First-principles data

Calculations on Ca3MgO8 (space group R-3) with DFT-LDA (remark: doubtful: it includes the strain energy of another functional's geometry) yield an energy of mixing from MgO2 and CaO2 in the Pa-3 structure of 17.96 meV/atom.